Calculated properties

When Rb2VBr6 (Immm) is calculated with r2SCAN+U+rVV10 shifted to the HSE06 gap, the index of refraction for a-polarized light (589 nm) is 3.06, the refractive index at 589 nm for light polarized along b is 2.90 and the c-axis refractive index at 589 nm is 2.93.